DFT results

scotlandite (lead sulphite), (0 1 0) surface, 10.6 Å film | LDA | electron affinity 3.43 eV
AlP (aluminum monophosphide), two-dimensional crystal | HSE06 | electron affinity 2.62 eV
InAl2N3 (space group P3m1, trigonal), (11-20) surface, 9.8 Å film | PBE | electron affinity 4.08 eV
RbBr (rubidium bromide), slab model of the (001) surface, about 10 Å thick, with Cs for the outermost Rb | rSCAN | electron affinity 0.85 eV